Computed values

Compound  Symmetry  System  Method  Result  measured
In3P2As  P3m1  -0.5% biaxial strain in the (0001) plane  DFT (r2SCAN)  a 4.201 Å; unit-cell edge length c 10.38 Å; density 5.038 g/cm^3; mean nearest-neighbour distance 2.567 Å; smallest first-neighbour distance of indium 2.555 Å; d_max from In to its first coordination shell 2.637 Å  -
tungsten mononitride (WN)  P63mc  +4.5% equibiaxial strain in (0001)  DFT (PBEsol)  a 3.016 Å; unit-cell edge length c 6.190 Å; density 13.47 g/cm^3; mean nearest-neighbour distance 1.971 Å; smallest first-neighbour distance of nitrogen 1.971 Å; d_max from N to its first coordination shell 2.073 Å  unstrained WN (phase not stated): density = 15940 kg/m³